Simulation summary

formula & symmetry & case & theory & remark & result \\
\hline
m-hafnium oxide & - & interstitial N atom, net spin 0 μB at charge +3 and 1 μB at charge +2 & HISS + one-dimensional multiphonon theory with HSE06 coupling & the host also self-traps holes; the repulsion is overstated; such values missed their lab check badly, and real capture can be far faster & hole-capture cross section of the +2 charge state at 300 K, direct multiphonon process 1.4e-20 cm² \\
α-quartz silica & - & O vacancy defect neighboring Hf incorporated on the Si sublattice, net spin 0 μB at charge 0 and 1 μB at charge -1 & HISS + one-dimensional multiphonon theory with HSE06 coupling & the same atoms are lower as another defect; from an extrapolated curve; such values missed their lab check badly, and real capture can be far faster & σ$_n$(T = 300 K) for direct multiphonon capture of an electron at a defect of charge 0 7.2e-15 cm² \\
bixbyite indium oxide & Ia$\bar{3}$ & Fe incorporated on the In sublattice, on the In site with 6 O neighbours at a mean 2.19 Å, net spin 4 μB at charge +1 and 5 μB at charge 0 & HISS + one-dimensional multiphonon theory with HSE06 coupling & other routes probably dominate; such values missed their lab check badly, and real capture can be far faster & σ$_n$(T = 300 K) for direct multiphonon capture of an electron at a defect of charge +1 1.7e-23 cm² \\
silicon & - & Te-vacancy complex, net spin 1 μB at charge +1 and 2 μB at charge 0 & HSE06 + one-dimensional multiphonon theory & the spin is unsure; the carrier changes its orbital on the way; from an extrapolated curve; other routes probably dominate; such values missed their lab check badly, and real capture can be far faster & σ$_n$(T = 300 K) for direct multiphonon capture of an electron at a defect of charge +1 5e-17 cm²; σ$_n$(T = 150 K) for direct multiphonon capture of an electron at a defect of charge +1 2.3e-18 cm²; σ$_n$(T = 450 K) for direct multiphonon capture of an electron at a defect of charge +1 2.2e-16 cm²; electron capture coefficient C$_n$ at 300 K by direct multiphonon capture, initial charge state +1 1e-09 cm³/s; E$_σ$ for electron capture near 300 K, initial charge state q = +1 0.11 eV \\
gallium nitride & - & Ta incorporated on the Ga sublattice, net spin 0 μB at charge +2 and 1 μB at charge +1 & HSE06 + one-dimensional multiphonon theory & other routes probably dominate; such values missed their lab check badly, and real capture can be far faster & σ$_n$(T = 300 K) for direct multiphonon capture of an electron at a defect of charge +2 2.5e-15 cm²; σ$_n$(T = 150 K) for direct multiphonon capture of an electron at a defect of charge +2 3e-15 cm²; σ$_n$(T = 450 K) for direct multiphonon capture of an electron at a defect of charge +2 2.2e-15 cm²; electron capture coefficient C$_n$ at 300 K by direct multiphonon capture, initial charge state +2 6.4e-08 cm³/s; E$_σ$ for electron capture near 300 K, initial charge state q = +2 -0.01 eV \\
ordered Hf$_{0.5}$Zr$_{0.5}$O$_2$ & Pc & interstitial H atom, net spin 0 μB at charge +1 and 1 μB at charge 0 & HSE06 + one-dimensional multiphonon theory & one charge is never the lowest (negative U); from an extrapolated curve; near or past the s-wave limit, so it only shows fast capture; such values missed their lab check badly, and real capture can be far faster & σ$_n$(T = 300 K) for direct multiphonon capture of an electron at a defect of charge +1 1.6e-14 cm²; σ$_n$(T = 150 K) for direct multiphonon capture of an electron at a defect of charge +1 1.4e-14 cm²; σ$_n$(T = 450 K) for direct multiphonon capture of an electron at a defect of charge +1 1.9e-14 cm²; electron capture coefficient C$_n$ at 300 K by direct multiphonon capture, initial charge state +1 1.4e-07 cm³/s; E$_σ$ for electron capture near 300 K, initial charge state q = +1 0.01 eV \\
IGZO & P2/m & Se incorporated on the O sublattice, with its cations ordered, on the O site with 1 Ga + 3 In neighbours at a mean 2.15 Å, net spin 0 μB at charge +4 and 1 μB at charge +3 & HISS + one-dimensional multiphonon theory with HSE06 coupling & it has rearranged away from the named sites; one charge is never the lowest (negative U); an unsure charge correction; from an extrapolated curve; other routes probably dominate; such values missed their lab check badly, and real capture can be far faster & σ$_n$(T = 300 K) for direct multiphonon capture of an electron at a defect of charge +4 1.6e-15 cm² \\
disilicon dinitride oxide & Cmc2$_1$ & Si vacancy defect, net spin 0 μB at charge -2 and 1 μB at charge -3, in a metastable form at charge -2 & HSE06 + one-dimensional multiphonon theory & a lower electronic state was found; the carrier changes its orbital on the way; one vibration describes it poorly; from an extrapolated curve; the repulsion is overstated; such values missed their lab check badly, and real capture can be far faster & σ$_n$(T = 300 K) for direct multiphonon capture of an electron at a defect of charge -2 2.8e-24 cm²; σ$_n$(T = 450 K) for direct multiphonon capture of an electron at a defect of charge -2 3.8e-23 cm²; electron capture coefficient C$_n$ at 300 K by direct multiphonon capture, initial charge state -2 4.8e-17 cm³/s; E$_σ$ for electron capture near 300 K, initial charge state q = -2 0.18 eV \\